Simulation summary

[r2SCAN+D3(BJ)] Sn₂H₆Cl₅SeTa (Cmc2₁, no. 36): hole mass (harmonic mean over directions) = 3.220 m_e
[AK13] Ca₂Ga₂O₅ (Ima2, no. 46): calculated smallest direct gap = 3.529 eV